Calculated properties

N substituting for O (site 2 of 4) in Na2BSO4F3 (P-1) (4.17% N) was studied in HSE06 hybrid DFT, where its lattice constant a equals 6.684 Å, its lattice constant b equals 6.664 Å, its lattice constant c equals 6.704 Å, its mean distance from the doped site to its nearest neighbour equals 1.538 Å and its change in volume per atom equals 0.325 %.

Pt$_8$Ge (I4/mmm, No. 139) was studied in r2SCAN meta-GGA, where its lattice constant a equals 8.290 Å, its lattice constant c equals 3.982 Å, its density equals 19.82 g/cm³, its mean distance to the nearest neighbour equals 2.725 Å and its shortest distance between two atoms equals 2.717 Å.

Cl on the I site in SrAcO$_2$I (I4mm, No. 107) (20% Cl) was studied in HSE06 hybrid DFT, where its lattice constant a equals 4.284 Å, its lattice constant c equals 14.02 Å, its mean distance from the doped site to its 22 nearest neighbours equals 4.095 Å and its change in volume per atom equals -1.116 %.

LaScNi$_2$Sn$_2$ (C2/m, No. 12) was studied in r2SCAN meta-GGA, where its lattice constant a equals 7.697 Å, its lattice constant b equals 4.444 Å and its lattice constant c equals 7.346 Å.

Within r2SCAN meta-GGA, Zn on the Ga site (site 1 of 2) in ordered Ga$_{0.75}$Al$_{0.25}$P (C222$_1$, No. 20) (1 in 12) is found to have a lattice constant a of 10.91 Å, a lattice constant b of 10.91 Å, a lattice constant c of 5.454 Å, a mean distance from the doped site to its 4 nearest neighbours of 2.355 Å and a change in volume per atom of -0.216 %.

Within r2SCAN+D3(BJ), S substituting for Te (6-fold site) in Sb8Te3 (C2/m) (1 in 9) is found to have a lattice constant a of 7.422 Å, a lattice constant b of 4.289 Å, a lattice constant c of 21.63 Å, a mean distance from the doped site to its 6 nearest neighbours of 3.020 Å and a change in volume per atom of -1.008 %.

Rh on the Nb site in NbO (niobium monoxide) (Pm$\bar{3}$m, No. 221) (8.33% Rh) was studied in r2SCAN meta-GGA, where its lattice constant a equals 4.215 Å, its mean distance from the doped site to its 4 nearest neighbours equals 2.179 Å and its change in volume per atom equals -0.220 %.

Within r2SCAN meta-GGA, Cd on the Ga site in orthorhombic gallium(III) selenide (1 in 18) is found to have a lattice constant a of 3.836 Å, a lattice constant b of 11.72 Å, a lattice constant c of 5.679 Å, a mean distance from the doped site to its 4 nearest neighbours of 2.615 Å and a change in volume per atom of 0.892 %.